Computed values

MgCdGe (space group F-43m)
functional: r2SCAN
ΔH_mix relative to Mg2Ge (Fm-3m) and Cd2Ge (Fm-3m): -16.81 meV per atom